[RPBE] a single Bi adatom at a close-packed step of V(110) (remark: the same calculation in r2SCAN+rVV10 missed its lab check on barriers; the adatom is metastable, as it's lower once it enters or rearranges the surface; the program warned about an electronic state): E_a for step descent by exchange (initial state at the upper step edge) = 0.362 eV, ES barrier for descent by exchange, E_saddle(step) − E_saddle(terrace) = 0.309 eV